Calculated properties

formula & symmetry & case & method & result \\
\hline
N2 Na1 Sb1 & R3̄m & - & DFT-r2SCAN & theoretical least direct gap 2.46 eV \\
Na₆MgO₄ (sodium magnesium oxide) & P6₃mc & - & DFT-r2SCAN & theoretical least direct gap 2.87 eV \\
As7 Cs1 K2 P4 & P1 & - & HSE06 with spin-orbit coupling & theoretical band gap 2.2 eV \\
intermetallic Li₂PtAu & I4/mmm & - & DFT-r2SCAN & phonon-limited resistivity at 300 K along the best direction in r2SCAN 3.07 μΩ cm; ratio of the highest to the lowest resistivity by direction in r2SCAN 3.33; phonon-limited resistivity at 77 K by Ziman's formula in r2SCAN 0.75 μΩ cm; rise of the phonon-limited resistivity with temperature at 300 K in r2SCAN 0.363 % per K; Drude lifetime of the electrons at 300 K in r2SCAN 21.8 fs; plasma energy in r2SCAN 7.48 eV \\
Cl4 Ge1 I1 & P1̄ & - & optB86b-vdW & formation energy -0.9 eV/atom \\
Cl3 In2 S1 & R3̄m & - & r2SCAN+rVV10 & mean electron effective mass 0.44 m_e \\
La3 N1 Sb1 & Pm3̄m & - & r2SCAN+rVV10 & volume 26 Å³/atom \\
Ba1 K4 P2 Se1 & I4/mcm & - & DFT-HSE06 & theoretical band gap 0.9 eV \\
Na1 O1 Sb1 Sr2 & Cmcm & - & DFT-r2SCAN & mean electron effective mass 0.49 m_e \\
Cl1 F2 K1 Pb1 & Cmcm & - & r2SCAN+rVV10 & volume 21 Å³/atom \\
Br5 Pt1 Rh1 S1 & P1̄ & gap: HSE06, wavelength: 589, thickness: 500 & r2SCAN+rVV10 with independent particles and HSE06's gap, at long wavelengths & long-wave refractive index by independent particles 2.76; long-wave birefringence by independent particles 0.293 \\
BaLaAlO₄ (barium lanthanum aluminum oxide) & I4mm & - & DFT-HSE06 & theoretical least direct gap 4.30 eV \\